First-principles data

DFT-PBEsol predicts that a neutral aluminum vacancy defect in RuCuAl<sub>4</sub> in I4/mmm (pure-element reservoirs, 24-atom supercell) has an E<sub>form</sub> of 1.41 eV.
SevenNet-0 (machine-learned potential) gives a neutral calcium vacancy defect in BaCaSbBr in R-3m (pure-element reservoirs, 32-atom supercell) an E<sub>form</sub> of 2.37 eV.
DFT-PBEsol predicts that a neutral selenium vacancy defect (site 1 of 3) in Pb<sub>7</sub>S<sub>2</sub>Se<sub>5</sub> in C2/m (pure-element reservoirs, 42-atom supercell) has an E<sub>form</sub> of 2.14 eV.
SevenNet-0 (machine-learned potential) gives the neutral hydrogen interstitial in AgGeAsO<sub>5</sub> in C2/c (pure-element reservoirs, 32-atom supercell) an E<sub>form</sub> of -0.29 eV.
r²SCAN-L predicts that a neutral Mg-on-In antisite in Mg7In2 in P-31m (27-atom cell, In-rich) (remark: doubtful: it includes the strain energy of another functional's geometry) has an E<sub>form</sub> of 0.05 eV.
rev-vdW-DF2 gives a neutral Pt vacancy (next to 4 Al and 8 Pt) in MgPt6Al in P4/mmm (32-atom cell, from the pure elements) (remark: doubtful: it includes the strain energy of another functional's geometry) an E<sub>form</sub> of 1.45 eV.
DFT (r2SCAN) predicts that a neutral Zr vacancy (site 2 of 3) in Zr5C3Sn2 in P-1 (30-atom cell, from the pure elements) has an E<sub>form</sub> of 4.54 eV.
r²SCAN+SOC predicts that a neutral tin-on-silicon antisite defect (site 4 of 5) in Sn<sub>2</sub>Si<sub>5</sub>C in Pm (pure-element reservoirs, 32-atom supercell) has an E<sub>form</sub> of -0.74 eV.
DFT-PBEsol predicts that a neutral scandium vacancy defect in Sc<sub>2</sub>NiAg in P4/mmm (pure-element reservoirs, 32-atom supercell) has an E<sub>form</sub> of 1.68 eV.
r²SCAN+SOC gives a neutral Pt vacancy in Sc3Pt2Zn9 in C2/m (28-atom cell, from the pure elements) (remark: doubtful: it includes the strain energy of another functional's geometry) an E<sub>form</sub> of 2.81 eV.
r²SCAN+D3(BJ)-ATM predicts that a neutral sodium vacancy defect (site 2 of 2) in Na<sub>2</sub>ScAgF<sub>6</sub> in R3 (pure-element reservoirs, 30-atom supercell) (remark: doubtful: it includes the strain energy of another functional's geometry) has an E<sub>form</sub> of 4.96 eV.
DFT (LDA) gives a neutral bismuth vacancy defect in Ti<sub>3</sub>Bi in Pm-3n (32-atom cell, Ti-rich growth conditions) (remark: doubtful: it includes the strain energy of another functional's geometry) an E<sub>form</sub> of 3.81 eV.
DFT (r2SCAN) predicts that a neutral silicon vacancy defect (site 2 of 7) in ordered Ge<sub>0.5</sub>Si<sub>3.5</sub>C in R3m (pure-element reservoirs, 30-atom supercell) has an E<sub>form</sub> of 2.10 eV.
PET-OMAD-S (machine-learned potential) predicts that a neutral zinc vacancy defect (next to 14 Zn) in HfAgZn<sub>14</sub> in Amm2 (pure-element reservoirs, 32-atom supercell) has an E<sub>form</sub> of 0.21 eV.
PET-OMat-S (machine-learned potential) gives the neutral hydrogen interstitial in TiGeO<sub>4</sub> in Cmmm (pure-element reservoirs, 24-atom supercell) an E<sub>form</sub> of 0.18 eV.
DFT (r2SCAN) predicts that the neutral nitrogen interstitial in ZrFe<sub>10</sub>Si<sub>2</sub> in C2/m (pure-element reservoirs, 26-atom supercell) has an E<sub>form</sub> of 0.54 eV.